| formula | system | functional | remark | O K-edge XAS peak cross-section (1st of 5 peaks) [Mb] | O K-edge XAS peak cross-section (peak 2 of 5) [Mb] | photoabsorption cross-section σ at the 3rd of 5 O K-edge peaks [Mb] | absolute height of the 4th of 5 oxygen K-edge XAS peaks [Mb] | absolute height of the 5th of 5 oxygen K-edge XAS peaks [Mb] |
|---|---|---|---|---|---|---|---|---|
| a-InGaZnO4 | O atom (neighbours Zn at 2.09 Å (which has 5 O), Ga at 2.11 Å (5 O), In at 2.14 Å (5 O), In at 2.18 Å (5 O)), defect-free, melt-quenched sample 2, broadened by 1 eV, energy scale aligned to the experimental peak of ZnO | r2SCAN with a full core hole | not checked against measurements; a learned potential made the glass | 0.91 | 0.93 | 0.79 | 0.69 | 0.43 |